Simulation summary

H in W with 20 ppm Zr at 265 °C was studied in PBE with harmonic transition-state theory and trapping, where its log₁₀ of the apparent diffusion constant in m²·s⁻¹ equals -8.553 and its base-10 logarithm of the permeability coefficient in mol/(m s Pa^½) equals -18.17.
Within PBE with harmonic transition-state theory and trapping, hydrogen in tungsten with 10 ppm of hafnium at 295°C is found to have a log₁₀ of the apparent diffusion constant in m²·s⁻¹ of -8.446 and a base-10 logarithm of the permeability coefficient in mol/(m s Pa^½) of -17.60.
Within PBE with harmonic transition-state theory and trapping, hydrogen in rhodium with 2 ppm of palladium at 150°C is found to have a log₁₀ of the apparent diffusion constant in m²·s⁻¹ of -12.08 and a base-10 logarithm of the permeability coefficient in mol/(m s Pa^½) of -15.06.
Within PBE with harmonic transition-state theory and trapping, hydrogen in aluminum with 1000 ppm of yttrium at 150°C is found to have a log₁₀ of the apparent diffusion constant in m²·s⁻¹ of -9.137.